Simulation summary

1. Hf7B6CN2 [Cmmm]: r2SCAN Bader volume averaged over Hf sites 12.0 Å3, Bader volume averaged over B sites 10.0 Å3, Bader volume averaged over C sites 13.5 Å3, Bader volume averaged over N sites 12.4 Å3
2. LaPdP [P-6m2]: r2SCAN R(450 nm) 43 %, R(550 nm) 45 %, R(633 nm) 54 %, R(650 nm) 54 %
3. Li2In2SiS6 [Cc]: r2SCAN Pugh's ratio B/G 1.61, longitudinal acoustic velocity 4.20 km/s, speed of sound (transverse waves) 2.45 km/s, average elastic wave velocity vm 2.72 km/s, Debye temperature 287 K, glass limit of κ_lat 0.64 W/(m K)
4. KNaCuP2O7 [P21/c]: HSE06 magnitude of the largest Cu magnetic moment within atomic spheres 0.78 Bohr magnetons
5. Ta2CuAu [Pmm2]: r2SCAN mean Bader charge on tantalum atoms 0.65 e, mean Bader charge on copper atoms -0.27 e, mean Bader charge on gold atoms -1.04 e
6. SrLa3Zn4 [P4/mmm]: r2SCAN ratio of absorption cross-section to particle volume for a small sphere suspended in water at wavelengths of 400 to 700 nm 23 μm²/μm³, ratio of absorption cross-section to particle volume for a small sphere suspended in water at wavelengths of 700 to 1350 nm 5.7 μm²/μm³
7. Sr2PtAl [Amm2]: r2SCAN R(450 nm) 50 %, R(550 nm) 50 %, R(633 nm) 51 %, R(650 nm) 52 %
8. ZrNbB3 [Cmcm]: r2SCAN real relative permittivity (n² − k²) at 633 nm 4.1, optical dielectric constant (imaginary part, 633 nm) 22
9. Cu2Au4Zn5 [P2/m]: r2SCAN N(EF) with SOC 0.27 per eV per atom
10. Ni2Pd6Ag [P-6m2]: r2SCAN heat of formation 0.05 eV/atom
11. Na2MgP2O7 [R32]: r2SCAN in-plane (ab) hole effective mass 3.4 m0, mh* along c 3.4 m0
12. Fr2BaP2O6 [R-3m]: HSE06 computed minimum direct band gap 6.01 eV, bandgap calculated with spin–orbit coupling (SOC) 5.67 eV, computed direct band gap with SOC 5.99 eV
13. SrCdIn2Cl6 [P4mm]: r2SCAN+rVV10 cell volume per atom 31.3 A^3/atom
14. Cs3HIBr [P21/m]: r2SCAN+rVV10 computed direct band gap with SOC 3.41 eV
15. FeN2F2 [C2/m]: r2SCAN+rVV10 electron band mass 41.00 m0
16. WMo2 [P-3m1]: r2SCAN modulus of rigidity (G) 138 GPa, Young's modulus E 358 GPa, Poisson's ratio (μ) 0.29, D_calc 13.2 g/cm³, B 289 GPa, universal anisotropy index (5G_V/GR + KV/KR − 6) 0.15